DFT results

1. a free-standing (001) film of 8 cation layers cut from tetragonal (P42/nmc) ZrO2, indexed on a 3.6 × 3.6 × 5.2 Å cell, in-plane lattice relaxed, with areas as cut, bare: HSE06 on r2SCAN+rVV10 geometries (remark: not checked against measurements; the film left that phase as it relaxed, and what it became depends on the search) slab energy in excess of the bulk crystal divided by the total area of both surfaces 0.884 J/m², E − E(bulk monoclinic P21/c) 273.5 meV per cation, unsigned vacuum potential jump ΔV_vac between opposite faces 0.00 eV
2. Pca2_1 Hf0.5Zr0.5O2 (001) slab in vacuum (5 cation layers), polar axis along c, alternating Hf and Zr planes, clean surfaces labeled by the as-cut polarization: r2SCAN on r2SCAN+rVV10 geometries (remark: not checked against measurements; the film left that phase as it relaxed, and what it became depends on the search) slab energy in excess of the bulk crystal divided by the total area of both surfaces 1.598 J/m², E − E(bulk monoclinic P21/c) 582.8 meV per cation, E_vac at the face with positive polarisation charge referenced to E_vac at the face with negative polarisation charge 0.05 eV
3. Pca2_1 HfO2 (101) slab in vacuum (8 cation layers), c as the polar axis, uptake of 4 H2O per surface in a 36 Å² cell: PBEsol on r2SCAN+rVV10 geometries (remark: not checked against measurements; includes the effect of the field from its faces' net charge; it may have no barrier to the lower form; only metastable) surface excess energy per unit area relative to the parent crystal and gaseous H2O at 0 K, averaged over both sides -0.390 J/m², E − E_ref (ref.: bulk monoclinic P21/c with isolated H2O at 0 K) -50.7 meV per cation